compound	symmetry	case	method	remark	result	experiment
CdO4Zn3	Pm-3m, #221	-	vdW-DF3-opt2	-	bulk modulus K 164 GPa	-
AlCu	P6/mmm, #191	+2.4% strain along the [1-100] axis, no transverse cell relaxation	hybrid DFT (HSE06)	-	calculated band gap 0.00 eV	unstrained AlCu (body-centered orthorhombic): band gap 0 eV (metallic, no gap)
Cu2In4Ni	R-3m, #166	under biaxial strain of +3% in the (0001) plane	DFT (PBEsol)	-	density of states within about 0.2 eV of the Fermi energy 0.439 states/eV per atom; ⟨σ_∥⟩ (tension positive) 2.934 GPa	-
Br2Cl4InLiNa2	P1, #1	+1.6% strain along the [100] axis, no transverse cell relaxation	DFT (PBEsol)	-	ε(0) 6.9	-
manganese aluminum (MnAl)	P4/mmm, #123	under 10 GPa pressure	DFT (r2SCAN)	-	total magnetic moment per atom 1.35 Bohr magnetons per atom	-
HfLaNbO6	P-31c, #163	under biaxial strain of +0.5% in the (0001) plane	hybrid DFT (HSE06)	-	calculated band gap 5.39 eV	-
BiCl6CsCu2	R-3, #148	-	DFT-LDA	doubtful	hole effective mass m_h* harmonically averaged over directions 2.439 m₀	-
GePd4Si	P4/mmm, #123	-	DFT-LDA	-	V/N 15.3 Å³/atom	-
Al2Na5	R-3m, #166	-	SevenNet-0 (machine-learned potential)	-	lowest optical phonon frequency at Γ (imaginary shown as negative) 51.10 1/cm	-
Mg2P2Sr	P-3m1, #164	+2.4% strain along the [0001] axis, no transverse cell relaxation	DFT (r2SCAN)	-	calculated band gap 1.80 eV	-
Cu4Fe3Ga	P4/mmm, #123	in the Fe3Co4Ga lattice	DFT (r2SCAN)	-	total magnetic moment per atom 1.06 Bohr magnetons per atom	-
Fr3IO	P6_3/mmc, #194	-	PET-MAD-S 1.6+D3(BJ) (machine-learned potential)	-	elastic modulus C44 1.70 GPa; Poisson's ratio (Hill) 0.316; longitudinal wave velocity of the polycrystalline aggregate 1.600 km s⁻¹; v_t (polycrystal) 0.831 km s⁻¹; Debye temperature from elastic constants 79.20 K	-
PdPtAgGa	I4/mmm	-2% biaxial strain in the (001) plane	MACE-MPA-0 (machine-learned potential)	-	strain energy 4.306 meV/atom; ⟨σ_∥⟩ (tension positive) -2.328 GPa	-
TaSe2	R-3m	+1% biaxial strain in the (0001) plane	rVV10	without LO-TO splitting	highest-frequency Γ mode without LO–TO splitting 246 1/cm	-
AsB4P2Sb	P-4m2, #115	-	DFT (PBEsol)	-	electron effective mass m* 0.30 m₀	-
Ga4InN4Sb	Cm, #8	-	DFT (PBEsol)	-	ΔE_f -0.14 eV per atom	-